Simulation summary

Within WC, LaCu2In [Fm-3m] (-1.5% uniaxial strain along [111]) (remark: without LO-TO splitting) is found to have a highest Γ-point phonon frequency of 175 cm⁻¹.